Calculations on (110) face of CsCl-type NiAl with an isolated H adatom in each surface cell (periodic surface cell of 93 Å²) with r2SCAN (remark: not checked against measurements) yield a k∥-conserving fraction of electron reflection of 0.90 and an interband reflection probability of electrons of 0.05. With r2SCAN, we obtain for P-3m1 Pt2Al3(01-12) with one adsorbed N atom per cell (periodic surface cell of 151 Å²) (remark: not checked against measurements) a k∥-conserving fraction of electron reflection of 0.68 and an interband reflection probability of electrons of 0.51. With r2SCAN, we obtain for the Al termination of CsCl-type RuAl(100) with atomic N adsorbed at a coverage of one atom per cell (periodic surface cell of 142 Å²) (remark: not checked against measurements; a wider cell would probably scatter more) a k∥-conserving fraction of electron reflection of 0.77 and an interband reflection probability of electrons of 0.13. With r2SCAN, we obtain for fcc Ir(111) with an O coverage of 3.9 atoms/nm², randomly deposited and annealed (sample-averaged (N = 2), 102 Å² surface area per cell) (remark: not checked against measurements) a k∥-conserving fraction of electron reflection of 0.29 and an interband reflection probability of electrons of 0.52. With r2SCAN, we obtain for (110) face of CsCl-type IrAl with an isolated Ir adatom in each surface cell (periodic surface cell of 101 Å²) (remark: not checked against measurements; a wider cell would probably scatter more) a k∥-conserving fraction of electron reflection of 0.94 and an interband reflection probability of electrons of 0.05. Calculations on fcc Rh(100) with one adsorbed Rh atom per cell (periodic surface cell of 116 Å²) with r2SCAN (remark: not checked against measurements) yield a k∥-conserving fraction of electron reflection of 0.73 and an interband reflection probability of electrons of 0.32. Calculations on bcc Mo(100) roughened by 0.75 monolayer of its own atoms on random lattice sites (sample-averaged (N = 2), 159 Å² surface area per cell) with r2SCAN (remark: not checked against measurements; the bare face reconstructs in this cell) yield a k∥-conserving fraction of electron reflection of 0.49 and an interband reflection probability of electrons of 0.46. With r2SCAN, we obtain for S adatom on hcp Ru(11-20), one per simulation cell (periodic surface cell of 80 Å²) (remark: not checked against measurements) a k∥-conserving fraction of electron reflection of 0.70 and an interband reflection probability of electrons of 0.49.